Simulation summary

r²SCAN+rVV10 run on CsSc2O2N (P-3m1) finished: calculated least direct gap = 2.43 eV
r²SCAN+rVV10 run on KGe3P3 (Pbam) finished: bulk modulus = 31 GPa
r2SCAN run on Ag4AuRu3(SO4)8 (P-1) finished: volume = 13 Å³ per atom
r2SCAN run on W8ReAl2Si6 (I4mm) finished: calculated band gap = 0.0 eV
r2SCAN run on Fe3Rh2Ga (P-3m1) finished: density = 9.48 g/cm³, energy above competing phases = 24 meV/atom, cohesive energy = 4.96 eV/atom, states at Fermi level = 0.32 per eV per atom
r²SCAN+rVV10 run on Ac2C2N (C2/m) finished: net magnetic moment = 0.0 μB per atom
r2SCAN run on NiAl6TiO12 (R3c) finished: calculated band gap = 2.5 eV
r²SCAN+rVV10 run on Nb4MoTe4 (I4/m) finished: formation energy = -0.5 eV per atom